Simulation summary

2H-molybdenum disulfide [P63/mmc, No. 194]; r²SCAN+rVV10; electron band mass 0.73 mₑ [lab value: MoS2 (P63/mmc): electron mass 0.85 m_e (approximate, electron-doped surface layer, density of order 1e13 cm-2, ARPES)]
trigonal CoAs2O6 [P-31m, No. 162]; r²SCAN+U; electron band mass 0.36 mₑ
KH2At [P21/m]; r²SCAN+rVV10; electron band mass 0.46 mₑ
Gd5As2O10I [C2/m]; r²SCAN; electron band mass 2.50 mₑ
tetragonal Zn2AsI [I-42d, No. 122]; r²SCAN+rVV10; electron band mass 0.14 mₑ
monoclinic ordered Cs1.5Rb0.5ZnGe [Pm, No. 6]; r²SCAN; electron band mass 0.68 mₑ
monoclinic WGd2O6; r²SCAN; electron band mass 6.00 mₑ
orthorhombic strontium manganese plutonium nitride (SrMnPu2N4) [Cmcm, No. 63]; r²SCAN; electron band mass 9.90 mₑ
NiAs-type magnesium telluride [P63/mmc, No. 194]; r²SCAN+rVV10; electron band mass 0.30 mₑ
Y6CrO12 [R-3]; r²SCAN; electron band mass 7.80 mₑ
RbNaCd3O4 [Cm]; r²SCAN; electron band mass 0.26 mₑ
monoclinic difluorochloronium hexafluoroarsenate ((ClF2)(AsF6)) [C2/c, No. 15]; r²SCAN+rVV10; electron band mass 7.50 mₑ
CoAlCl6 [C2]; r²SCAN+U+rVV10; electron band mass 6.30 mₑ
monoclinic BGSe (BaGa4Se7) [Pc, No. 7]; r²SCAN+rVV10; electron band mass 0.24 mₑ
monoclinic rubidium barium niobium sulfide (RbBaNbS4) [P21/m, No. 11]; r²SCAN+rVV10; electron band mass 1.40 mₑ
LiIO3 [P63]; r²SCAN; electron band mass 1.10 mₑ
monoclinic gadolinium uranium oxide (Gd3U2O10) [Cm, No. 8]; r²SCAN+U; electron band mass 5.90 mₑ
trigonal InLaTeO6 [P-31c, No. 163]; r²SCAN; electron band mass 0.52 mₑ
orthorhombic SrV2O10P2 [Fdd2, No. 43]; r²SCAN+U; electron band mass 2.80 mₑ
Cs3Tl3CdBr8 [R-3m]; r²SCAN+rVV10; electron band mass 0.81 mₑ
orthorhombic copper iron rhodium oxide (CuFeRhO4) [C2221, No. 20]; r²SCAN+U; electron band mass 4.00 mₑ
trigonal Ac2AsH2Cl [P-3m1, No. 164]; r²SCAN; electron band mass 0.40 mₑ
Na2TlLaF8 [Pmmm]; r²SCAN; electron band mass 1.00 mₑ
monoclinic calcium silver uranium sulfide (Ca2Ag2US6) [C2/m, No. 12]; r²SCAN+rVV10; electron band mass 42.00 mₑ
monoclinic VAsO4 [P21/c, No. 14]; r²SCAN; electron band mass 21.00 mₑ
trigonal strontium manganese titanium oxide (Sr3MnTi2O9) [P-3m1, No. 164]; r²SCAN+U; electron band mass 1.40 mₑ
rhombohedral sodium scandium ruthenium oxide (Na3Sc3RuO8) [R-3m, No. 166]; r²SCAN; electron band mass 15.00 mₑ
monoclinic nickel iron sulfide (NiFeS4) [P21/c, No. 14]; r²SCAN; electron band mass 1.30 mₑ
hexagonal barium copper zinc phosphide (Ba2CuZn2P3) [P63/mmc, No. 194]; r²SCAN; electron band mass 0.70 mₑ
triclinic C8H7Cl2N3S [P-1, No. 2]; r²SCAN+rVV10; electron band mass 3.50 mₑ
orthorhombic cesium rubidium gold arsenide (CsRbAuAs) [Ama2, No. 40]; r²SCAN+rVV10; electron band mass 0.51 mₑ
triclinic C23H14Br2O [P-1, No. 2]; r²SCAN+rVV10; electron band mass 7.00 mₑ